Calculated properties

transition-state theory on r2SCAN+rVV10 run on a single Mo adatom on Mo(110) with Pb in a quarter of its top layer (remark: not checked against measurements; the adatom is metastable, as it's lower once it enters or rearranges the surface; the added element's arrangement is assumed; the prefactor is assumed, and may be tenfold off) finished: rate per path of the adatom exchange mechanism with a surface-layer atom at 25 °C = 1.2e-15 s⁻¹, rate per path of the adatom exchange mechanism with a surface-layer atom at 100 °C = 4.4e-10 s⁻¹, rate per path of the adatom exchange mechanism with a surface-layer atom at 250 °C = 0.00096 s⁻¹, rate per path of the adatom exchange mechanism with a surface-layer atom at 400 °C = 3.1 s⁻¹
transition-state theory on PBEsol run on single Mo adatom on Cu(100) with 0.25 ML Mn substituted into the top layer (remark: not checked against measurements; a lower route may have been missed; functionals disagree on its spin; the added element's arrangement is assumed; the prefactor is assumed, and may be tenfold off) finished: rate per path of the adatom exchange mechanism with a surface-layer atom at 25 °C = 0.093 s⁻¹, rate per path of the adatom exchange mechanism with a surface-layer atom at 100 °C = 70 s⁻¹, rate per path of the adatom exchange mechanism with a surface-layer atom at 250 °C = 140000 s⁻¹, rate per path of the adatom exchange mechanism with a surface-layer atom at 400 °C = 1.1e+07 s⁻¹
transition-state theory on r2SCAN+rVV10 run on single Au adatom on a pseudomorphic Au monolayer on W(110) (remark: not checked against measurements; the added element's arrangement is assumed; the prefactor is assumed, and may be tenfold off) finished: rate per path of the adatom exchange mechanism with a surface-layer atom at 25 °C = 0.42 s⁻¹, rate per path of the adatom exchange mechanism with a surface-layer atom at 100 °C = 130 s⁻¹, rate per path of the adatom exchange mechanism with a surface-layer atom at 250 °C = 89000 s⁻¹, rate per path of the adatom exchange mechanism with a surface-layer atom at 400 °C = 3.3e+06 s⁻¹
transition-state theory on RPBE with PBEsol's prefactor run on single W adatom on Ru(0001) with 0.25 ML In substituted into the top layer (remark: not checked against measurements; the added element's arrangement is assumed; the prefactor is assumed, and may be tenfold off) finished: rate per path of the adatom exchange mechanism with a surface-layer atom at 25 °C = 2e-25 s⁻¹, rate per path of the adatom exchange mechanism with a surface-layer atom at 100 °C = 5.9e-18 s⁻¹, rate per path of the adatom exchange mechanism with a surface-layer atom at 250 °C = 1.9e-09 s⁻¹, rate per path of the adatom exchange mechanism with a surface-layer atom at 400 °C = 0.00010 s⁻¹
transition-state theory on r2SCAN+rVV10 run on a single Ru adatom on Ta(100) (remark: this method missed its lab check on barriers; the prefactor is assumed, and may be tenfold off) finished: rate per path of the adatom exchange mechanism with a surface-layer atom at 25 °C = 3.6e-27 s⁻¹, rate per path of the adatom exchange mechanism with a surface-layer atom at 100 °C = 2.4e-19 s⁻¹, rate per path of the adatom exchange mechanism with a surface-layer atom at 250 °C = 2e-10 s⁻¹, rate per path of the adatom exchange mechanism with a surface-layer atom at 400 °C = 1.8e-05 s⁻¹